According to GGA-PBEsol, the (10-10) surface of Sc3ZnGa3Ge2 (space group P-62m) (17.6 Å film) has a work function φ of 3.50 eV. According to GGA-PBEsol, the (11$\bar{2}$0) RbHgBiBr$_6$ surface (space group P312) (3.7-Å-thick slab) has a surface energy of 0.13 J m⁻².